{"formula": "Si2N2O", "sg": "Cmc21", "case": "interstitial H next to interstitial H, charge +1, spin 1/2, about C1 symmetry, nucleus: Si with 1 O at 1.61 Å and 3 N at 1.70 to 1.82 Å, 3.35 Å from the atom with the most spin", "xc": "HSE06", "remark": "this charge is never the stable one", "local spin population from Voronoi analysis [electrons]": 0.001}
{"formula": "tetragonal (P42/nmc) phase of Hf0.5Zr0.5O2 doped with Lu on 6.25% of cation sites, with 1.56% of the O sites vacant for charge compensation", "case": "lattice-matched to the polar phase's (111) plane under 0% biaxial strain, own minimum-energy orientation, cation disorder from a single Hf15Zr15Lu2O63 SQS", "xc": "r²SCAN+rVV10", "remark": "this method missed its lab check", "mean strain-clamped static permittivity, electronic plus ionic": 45.5, "static ε_zz at fixed strain, z along the film normal and the fourfold axis at about 55° to z": 45.7, "smallest principal value of ε_r^S (static)": 19.8, "middle principal static relative permittivity at fixed strain": 53.7, "largest principal static dielectric constant at fixed strain": 63.1}
{"formula": "silicon (100) surface, 2×1 dimer reconstruction, with one hydrogen atom on each dimer atom", "case": "reaction Si-H* + Ru(PhEt)(Et-chd) → Si-Ru(PhEt)(Et-chd·H)* (Ru(PhEt)(Et-chd) = (1-ethyl-1,4-cyclohexadiene)(ethylbenzene)ruthenium), lateral cell area: 1.18 nm²", "xc": "optB88-vdW//r²SCAN+rVV10", "remark": "not checked against measurements", "reaction energy from the separated reactants to the adsorbed products, with the surface annealed [eV]": -1.06}
{"formula": "gaseous Mg(thd)", "case": "name: (2,2,6,6-tetramethyl-3,5-heptanedionato)magnesium", "xc": "ωB97M-V//ωB97X-D3(BJ)", "Mg-centred 3s character of the orbital holding the additional electron in the structurally relaxed anion [%]": 78, "fraction of the excess-electron orbital not spanned by the occupied free-atom shells at the anion equilibrium geometry [%]": 16, "RMS radius of the excess-electron orbital in the relaxed anion [Å]": 2.4}
{"formula": "gaseous Ni(CO)3(PMe3)⁻", "case": "doublet, anion of: tricarbonyl(trimethylphosphine)nickel", "xc": "ωB97X-D3(BJ)", "remark": "the ion is at best metastable", "widest C–Ni–P angle [°]": 114}
{"formula": "beta-Si3N4", "sg": "P63/m", "case": "Os on Si's site, net spin 1 μB at charge +1 and 0 μB at charge 0", "xc": "HISS", "remark": "from an extrapolated curve; such barriers missed their lab check, and real ones can be far lower", "classical barrier for hole capture at charge state 0 (configuration-coordinate diagram) [eV]": 0.49}
{"formula": "SrTiO3 (perovskite, 8 f.u.) with 1 Mg-for-Ti and 2 Nb-for-Ti substitutions", "case": "minimum-energy configuration among those sampled, fully optimized, P1 symmetry, a ≤ b ≤ c in pseudocubic notation", "xc": "PBEsol on r²SCAN+rVV10 geometries", "remark": "not checked against measurements; its symmetry isn't settled", "mean Born effective charge Z*_aa of O [e]": -3.01, "average O Born charge Z* parallel to b [e]": -3.00, "mean Z*_cc(O) [e]": -2.97}
{"formula": "HF adsorbed on the bare a-InGaZnO4 surface (a = amorphous)", "case": "coverage 0.86 per nm², reacted: split into F (on In and Zn) and H (on O), 1 F-H bond opened", "xc": "HSE06-D3//r²SCAN+rVV10", "remark": "not checked against measurements; one small patch, and a learned potential made the glass; other products may be lower", "reactive adsorption energy from the gas (negative if exothermic) [eV]": -1.66}
{"formula": "bare, unpassivated (10-10) AlN", "case": "surface Al atom (bonded to 3 N, and to O of the adsorbate; 0.1 Å below the adsorbate-free surface's top heavy atom) beside intact adsorbed EtOH, coverage 1.08 × 10¹⁴ cm⁻²", "xc": "r²SCAN ΔSCF on r²SCAN+rVV10 geometries", "remark": "its lab check passed, but had no case like this; its calibration, in a metal, may not carry over; at best metastable, as a reacted form is lower", "Al 2p3/2 XPS binding energy referred to the vacuum level of the surface before adsorption and calibrated to a single measured peak [eV]": 78.16}
{"formula": "an O vacancy with added S near the interface of amorphous Al2O3 on amorphous InGaZnO4", "case": "0.7 Å into the amorphous InGaZnO4 from interface 2", "xc": "TASK", "remark": "one site in one model; shallow levels aren't counted; includes a wider rearrangement of the stack", "q(E_F = E_VBM), a-InGaZnO4 [e]": 4, "q at E_F = E_CBM of amorphous InGaZnO4 [e]": 0.00}
{"formula": "HN(CH3)2(ads) → N(CH3)2(ads) + H(ads) on hexagonal MoSi2(10-11) (Si termination)", "xc": "harmonic transition-state theory on rev-vdW-DF2", "remark": "this method missed its lab check on barriers", "log10(k_f/s⁻¹) at 200 °C": 5.6, "log10(k_f/s⁻¹) at 300 °C": 6.9, "log10(k_f/s⁻¹) at 400 °C": 7.9, "log10 of the backward rate constant in site⁻¹ s⁻¹ at 300 °C and unit coverages": 3.8, "log10 of the reactive sticking coefficient at 300 °C": -0.2}
{"formula": "monoclinic (P21/c) Hf0.5Zr0.5O2 with Be on 6.25% of the cation sites and compensating vacancies on 3.12% of the O sites", "case": "stress-free, one quasi-random Hf15Zr15Be2O62 cell", "xc": "r2SCAN", "mean strain-clamped static permittivity, electronic plus ionic": 17.4, "smallest principal value of ε_r^S (static)": 15.0, "middle principal static relative permittivity at fixed strain": 18.0, "largest principal static dielectric constant at fixed strain": 19.2}
{"formula": "pristine Ta(110)", "case": "ordered monolayer of the carboxylic acid C13H26O2 (R-COOH → RCOO* + ½ H2, R = dodecyl), surface density 3.72 molecules per nm², 2 in each cell", "xc": "optB88-vdW on rev-vdW-DF2 geometries", "remark": "this kind of calculation missed its lab check; such changes were mostly too negative; noisy by about 0.05 eV; a carboxylate has bent over, and binds through its carbon too", "work function difference (coated minus uncoated) [eV]": -1.32}
{"formula": "In2O3 in the amorphous state", "case": "In atom (neighbours O at 2.11, 2.12, 2.17, 2.20, 2.25 and 2.54 Å; nearest metal In at 3.21 Å; 2.58 Å from the defect) at interstitial H (charge +1; as a hydroxyl; nearest metals In at 2.6 Å, In at 2.6 Å, In at 2.6 Å, In at 3.1 Å and In at 3.5 Å)", "xc": "r²SCAN ΔSCF", "remark": "not checked against measurements; a learned potential made the glass; without the cell's charged background, about 0.2 eV higher per unit of positive charge", "In 3d core-level binding energy shift relative to the In average in the defect-free film [eV]": 0.32}
{"formula": "aqueous reaction Al(OH)2(H2O)-OSi(OH)3 + HF (Al–O cleavage, Al silicate cluster model)", "case": "plus 3 explicit H2O, etchant conc. 1 M, route beginning with attachment of the incoming group to the metal", "xc": "r²SCAN-D4/SMD//B3LYP-D4", "remark": "this method missed its lab check; the change with temperature is unreliable; the metal has fewer neighbors than in many solids, so may react far more easily than its film; the metal may hold too few waters; ωB97M-V's barriers on metals are below measured ones; forms with a further bridge, which can be much lower, were left out", "log10 of the per-bond transition state theory rate in s⁻¹ at 80 °C in 1 M etchant": 6.4}
{"formula": "freestanding (101)-oriented nonpolar Pbcn ZrO2 thin film with a thickness of 8 cation layers", "case": "2 adsorbed H2O per face per 41 Å² surface unit cell, indices based on a 5.0 × 5.6 × 5.2 Å unit cell", "xc": "r²SCAN+rVV10", "remark": "not checked against measurements; the Pbcn crystal isn't quite a minimum; it may have no barrier to the lower form; only metastable", "average bond length of surface OH bridging 3 metal atoms [Å]": 2.31, "Bader group charge averaged over surface OH species with 3-fold cation coordination [e]": -0.70}
{"formula": "gas-phase dissociation Mo(dmae) → Mo + dmae", "case": "dmae: 2-dimethylaminoethoxo", "xc": "PBE0-D3(BJ)//ωB97X-D3(BJ)", "remark": "not checked against measurements", "bond dissociation energy at 0 K [eV]": 3.07}
{"formula": "reaction Ru(Me-amd)(CO)2* → Ru(CO)2* + Me-amd* on Ru(0001)", "case": "Me-amd: N,N'-dimethylacetamidinate", "xc": "optB88-vdW//rev-vdW-DF2", "remark": "this method puts whole depositions too far uphill", "energy change of the surface reaction, each species adsorbed on its own [eV]": 0.16}
{"formula": "carbon (C)", "sg": "Fd-3m, no. 227", "case": "interstitial P atom", "xc": "HSE06", "remark": "a lower state may be missing; this method missed its lab check", "most positive stable charge state [e]": 1, "minimum stable charge state [e]": -1}
{"formula": "Al0.75Sc0.25N (wurtzite), Hf content 6.25% of cation sites, compensating cation vacancies 2.08% of cation sites", "case": "(0001) film, 0% epitaxial strain, one Al32Sc12Hf3N48 SQS supercell", "xc": "r2SCAN", "remark": "not checked against measurements", "c-axis longitudinal acoustic velocity with piezoelectric stiffening [km s⁻¹]": 8.32}
{"formula": "initially bare RuAl(110), after adsorbing 12.0 O per nm²", "case": "removal of one surface atom as AlO(g), 1.00 nm² cell", "xc": "rev-vdW-DF2//r²SCAN+rVV10", "remark": "not checked against measurements; a rebuilt layer, which a real surface needn't reach; an upper bound; r2SCAN+rVV10's magnetism here may be an artefact; this coverage is unstable against its neighbours, or a lower structure was missed", "energy required for removal at the least strongly held site found, any ligands being taken from the surface [eV]": 7.73}
{"formula": "N on Si's site with added H near the interface of Al2O3 on Si(001)", "case": "3.5 Å into the Si from interface 1, the upper (001) face of Si against Al2O3", "xc": "HISS", "remark": "one site in one model; includes a wider rearrangement of the stack; not checked against measurements", "E_bind of H (isolated-atom reference, positive = stable against loss of the atom), same charge +1 with and without the atom [eV]": 2.21}
{"formula": "isolated neutral Mg–Pd atom pair", "case": "lowest-lying state found, measured from the free-atom dissociation limit", "xc": "scalar-relativistic LDA", "remark": "not checked against measurements", "interaction energy at a separation of 0.2 Å [eV]": 10045.7, "interaction energy at a separation of 0.25 Å [eV]": 6159.4, "interaction energy at a separation of 0.3 Å [eV]": 4033.7, "interaction energy at a separation of 0.35 Å [eV]": 2797.7, "interaction energy at a separation of 0.4 Å [eV]": 2009.0, "interaction energy at a separation of 0.45 Å [eV]": 1448.9}
{"formula": "H-occupied O vacancy in amorphous In-Ga oxide with In:Ga = 1:1", "case": "charge state -1, H bonded to Ga (1.58 Å) and In (2.02 Å), closest O 2.51 Å away from H", "xc": "r2SCAN", "remark": "a learned potential made the glass; this method's wavenumbers just missed their lab check", "highest harmonic wavenumber of H [cm⁻¹]": 1809, "QTAIM charge of H [e]": -0.49}